| Compound | Space group | System | Method | Remark | Result |
|---|---|---|---|---|---|
| F₂ adsorbed on the amorphous HfO₂ surface carrying 6.7 OH per square nanometre | - | coverage 0.84 per nm², reacted: split into 2 × F (on Hf), 1 F-F bond opened | RPBE-D3//r2SCAN+rVV10 | not checked against measurements; one small patch, and a learned potential made the glass | reaction energy for chemisorption from the gas, with reaction at the surface (negative = exothermic) -3.59 eV |
| non-crystalline In–Ga–Zn oxide with [In]:[Ga]:[Zn] = 1:1:2 | - | O atom (bonded to 1 In, 1 Ga and 1 Zn; 3.53 Å from the defect) at an O vacancy (charge 0; the missing O was bonded to 2 In and 2 Zn; nearest metals Zn at 1.7 Å, In at 1.8 Å, In at 2.5 Å, Zn at 2.6 Å and Zn at 3.5 Å) | r2SCAN | not checked against measurements; a learned potential made the glass; with the core hole its sign may differ | initial-state chemical shift of the O 1s binding energy from its mean in the defect-free film -0.26 eV; initial-state ΔBE(O 1s) vs. the same atom without the defect -0.07 eV |
| non-crystalline La₂Si₂O₇ | - | reaction La-O + H2O → La-OH + H-O of one molecule with one La-O bond, at one 2.75 Å bond picked for a low transition state, with the attacked La bonded to 8 O, and the leaving O to 1 Si and 2 La at angles of 92° and 98° to the bond, with the molecule beside it, before it reacts | r2SCAN+rVV10 | a learned potential made the glass; other bonds change too | internuclear distance r between the attacked lanthanum and the leaving oxygen 2.89 Å; La–O_mol distance at the attacked La 3.11 Å; distance of the transferred hydrogen atom from the molecule's oxygen atom 1.01 Å; distance between the leaving-group oxygen and the transferring hydrogen 1.63 Å |
| P substituting for Al at the (112)[1-10] symmetric tilt grain boundary in θ-CuAl2 | - | 1.21 solute atoms per nm² | RPBE | not checked against measurements; may include another fault beside the boundary; a lower structure may exist | minimum E_seg with respect to an equivalent bulk CuAl₂ site (negative if bound) -0.25 eV |
| solid Cu(C9H15N2)2 (C9H15N2 has SMILES CCN=C(C)C=C1CCC[N-]1) | - | molecular solid crystallizing in C2/c, primitive cell containing 2 formula units | r2SCAN+rVV10//rev-vdW-DF2 | the same calculation in rev-vdW-DF2 missed its lab check on differences between like compounds | sublimation energy excluding zero-point and thermal contributions 143.2 kJ/mol; subl. enthalpy (298 K) 139.5 kJ/mol |
| wurtzite AlN with 8.33% Mg and 8.33% Hf on the cation sublattice | - | (0001) film, +1% epitaxial strain, one Al₄₀Mg₄Hf₄N₄₈ SQS supercell | r2SCAN+rVV10 | not checked against measurements | static dielectric constant in the c-plane, strain-clamped 8.47; static dielectric constant parallel to c at constant strain, ε∥^S 11.12 |
| interstitial O in amorphous InGaZnO₄ (cooling rate of 270 × 10¹² K/s) | - | peroxide site, bond lengths at q = 0: O–Zn 1.91 and 1.98 Å on one end, O–Ga 1.91 Å and O–Zn 2.16 Å on the other | HSE06 | a learned potential made the glass; not checked against measurements, and a related check on crystals missed; one site in one model | charge-state transition level (2−/0) referenced to the VBM 1.58 eV |
| O vacancy near the interface of Hf₀.₅Zr₀.₅O₂/SiO₂ on Si(001) | - | 0.1 Å into the amorphous Hf0.5Zr0.5O2 from interface 3, the second interface of SiO2 with Hf0.5Zr0.5O2, at a site bonded to 1 Si + 1 Zr | HSE06 | one site in one model | spin-only total magnetic moment of the supercell, charge state +1 1 Bohr magnetons; shortest Si-Zr internuclear distance across the vacancy with the defect in charge state +1 4.72 Å; largest Hirshfeld atomic magnetic moment, on Si, in charge state +1 0.62 Bohr magnetons |
| hcp-Ru STGB (202̄1)[12̄10] with Mo solute | - | lowest-energy site, one solute atom per 0.72 nm² | r2SCAN | - | shortest Mo-Ru distance from the solute 2.66 Å; Bader charge of solute Mo 0.84 e; Voronoi polyhedral volume of the Mo solute atom 14.8 Å³ |
| interstitial H in amorphous In-Zn oxide (In:Zn = 2:1) | - | mean over O sites bonded to 4 Zn | r2SCAN | a learned potential made the glass; not checked against measurements | ΔE relative to the O-site average, q = +1 -0.13 eV |
| 2×1-reconstructed Si(001), otherwise H-terminated | - | reaction Si2H6(g) → Si2H5* + H* (dissociative adsorption; Si2H5 goes to the Ge atom and H to the Si atom) at the two atoms of one dimer (bare Si and bare Ge), 2.36 nm² surface cell | r2SCAN+rVV10 | not checked against measurements | binding energy before reaction (negative if bound) -0.51 eV; ΔE_rxn from the separated reactants to the product -2.28 eV |
| ReGe2 | C2/m | r2SCAN structure, axes b < c < a | PBEsol | - | mean Fermi velocity vF 2.58 ×10⁵ m/s |